Computed values

Compound  Symmetry  System  Theory  Remark  Result  experiment
W₃Mo  Immm  -  PET-MAD-S 1.6 (machine-learned potential)  -  volume 15.9 Å³ per atom  -
InAl₄P₃As₂  R3m  -  PBE+D3(BJ)  doubtful: it includes the strain energy of another functional's geometry  energy of formation -0.43 eV per atom  -
Cu₃Sn  P6₃/mmc  -  r2SCAN+SOC  doubtful  density of states within about 0.2 eV of the Fermi level 0.281 states/eV per atom  -
B1 scandium nitride  -  neutral Sc monovacancy, 32 atoms/cell  r2SCANh  doubtful: the moment doesn't fit the electron count, so bands are partly filled on this k-mesh  theoretical widest gap near the Fermi level 1.057 eV; theoretical gap between filled and empty levels 0.000 eV; net spin moment of the cell 0.750 μB; largest spin moment on one atom 0.088 μB  undoped ScN (Fm-3m): band gap 0.9 eV